First-principles data

We ran r²SCAN on the complex formed by hydrogen at an interstitial site and hafnium-site strontium in baddeleyite-type hafnium dioxide (defect charge -1, C1 point symmetry) and found that its H-O bond distance at the defect site is 0.971 Å, its H···O distance from the defect H atom to the nearest acceptor it points toward is 1.948 Å and its total spin magnetic moment is 0 μ_B. We ran r²SCAN on the complex formed by hydrogen at an interstitial site and hafnium-site gallium in ordered Hf0.5Zr0.5O2 in #7 (orthorhombic (polar), alternately stacked (001) planes of Hf and Zr, defect charge 0, C1 point symmetry) and found that its H-O bond distance at the defect site is 0.978 Å, its H···O distance from the defect H atom to the nearest acceptor it points toward is 1.861 Å and its total spin magnetic moment is 0 μ_B. When the complex formed by hydrogen at an interstitial site and silicon-site carbon in low quartz (silicon dioxide) (defect charge +1, C1 point symmetry) is calculated with PBEsol at r²SCAN's lattice, the H-O bond distance at the defect site is 0.984 Å, the H···O distance from the defect H atom to the nearest acceptor it points toward is 2.075 Å and the average distance between the defect C atom and 3 neighboring O atoms is 1.285 Å.